## about 15 Å of melt-quenched TaN sandwiched between fcc Rh(111) contacts, the lowest in energy of 3 small samples, listed from the bottom up, close-packed rows parallel, the two leads aligned
LAK + Landauer transport results
remark: the same calculation in r2SCAN missed its lab check on sharp joins of pure metals; a learned potential made the glass
areal resistance: 9.52 fΩ m²
R̄: 95.5 %
Landauer conductance per unit cross-sectional area: 0.1004 ×10¹⁵ S/m²

## fcc Cu(111)/C/fcc Cu(111) junction with 12 C atoms per nm², listed from the bottom up, close-packed rows parallel, the two leads twinned
LAK + Landauer transport results
remark: the same calculation in r2SCAN missed its lab check on sharp joins of pure metals; an idealized interface; a lower structure may exist
areal resistance: 0.855 fΩ m²
R̄: 48.9 %
Landauer conductance per unit cross-sectional area: 0.5715 ×10¹⁵ S/m²

## contact between (111)-oriented fcc Ir and (010)-oriented MnP-type NiSi, listed from the bottom up, matched at 13:3 surface cells, strained by up to 2.6%, each crystal's close-packed rows turned from the last one's by 3°
r2SCAN + Landauer transport results
remark: this method missed its lab check on sharp joins of pure metals; an idealized interface
areal resistance: 1.32 fΩ m²
average reflection probability R for electrons incident from the lower Ir side: 78.6 %
mean electron reflection probability, upper NiSi side: 27.5 %
Landauer conductance per unit cross-sectional area: 0.4015 ×10¹⁵ S/m²

## Σ21 (4-21)[11-2] symmetric tilt grain boundary in bcc Ta
PBEsol + Landauer transport results
remark: the same calculation in r2SCAN missed its lab check
areal resistance: 0.660 fΩ m²
R̄: 54.1 %
Landauer conductance per unit cross-sectional area: 0.8185 ×10¹⁵ S/m²